Computed values

| crystal | symmetry | system | functional | remark | result |
|---|---|---|---|---|---|
| Ag1 As1 Sr1 | I4_1md | - | r2SCAN | - | shear modulus (Hill average) 25.47 GPa; Young's modulus (Hill average) 66.36 GPa; energy relative to the P-6m2 structure 19.33 meV/atom; Poisson's ratio (Hill average) 0.303; longitudinal speed of sound in a polycrystal 3.917 km/s; transverse speed of sound in a polycrystal 2.084 km/s |
| Ba2CoNiSb2 | P-6m2 | - | GAM | - | calculated band gap 0.00 eV |
| Cu3Au-type VIr3 | - | - | HSE06 | - | formation energy -0.59 eV/atom |
| Li2MgSi | F-43m | - | PET-OMAD-S (machine-learned potential) | - | formation energy -0.26 eV/atom |
| Al5 Fe1 V2 | Cmmm | P = 10 GPa | r2SCAN | - | calculated band gap 0.00 eV |
| Ru1 Ti3 | Fm-3m | - | r2SCAN | - | volume 15.8 Å³/atom |
| As4 B1 Ga4 P1 | Imm2 | - | r2SCAN | - | volume 20.3 Å³/atom |
| TiPtSi2 | Pmmm | -3% uniaxial strain along [010], other dimensions held | LAK | - | density of states within about 0.2 eV of the Fermi level 0.522 states/eV per atom; mean Fermi velocity 5.090 10⁵ m/s; energy relative to the unstrained cell 9.621 meV/atom; uniaxial stress, positive in tension -7.411 GPa |
| C3 N1 V2 Zr2 | R-3m | - | r2SCAN | - | density 6.463 g/cm³; mean distance to the nearest neighbour 2.185 Å; lattice constant a 3.160 Å; lattice constant c 29.80 Å; mean distance from the Zr site to its 6 nearest neighbours 2.270 Å |
| Fe2CoSn | F-43m | - | RPA@PBEsol | doubtful: it includes the strain energy of another functional's geometry | formation energy -0.02 eV/atom |
| Co2 Si3 W1 | P-4m2 | +1.6% (001) biaxial strain | HSE06 | - | strain normal to the (001) plane -1.198 % |
| Cr5 Ni1 | Cmmm | - | rMS-RPBEl | doubtful | calculated band gap 0.00 eV |